DFT results

formula; system; method; remark; result
second transition state in the aqueous oxidation of the Ge-Ge bond of GeH2(OH)-GeH3 (a cluster model of germanium) by ClO⁻; "3 further explicit waters, etchant at 1 mol/L, multistep oxidation; at this point: Ge-O forms, Ge-Ge breaks and O-Cl breaks"; ωB97M-V/SMD//B3LYP-D4; -; "bond order (Wiberg) of the Ge–Ge linkage to the departing fragment 0.68; intrinsic atomic orbital partial charge on the central germanium atom 0.80 e; IAO atomic charge on the departing Ge atom 0.27 e"
transition state in the aqueous oxidation of the Ge-Ge bond of GeH(SiH3)2-GeH3 (a cluster model of SiGe) by peracetic acid; "3 further explicit waters, etchant at 1 mol/L, one-step oxidation; at this point: 2 Ge-O bonds form, Ge-Ge breaks, O-O breaks and H transfer"; ωB97M-V/SMD//B3LYP-D4; probably too high, as this functional overestimates saddles with a long O-O bond; "bond order (Wiberg) of the Ge–Ge linkage to the departing fragment 0.72; intrinsic atomic orbital partial charge on the central germanium atom 0.02 e; IAO atomic charge on the departing Ge atom 0.38 e; Wiberg bond index (WBI) for the incipient Ge–O bond 0.22"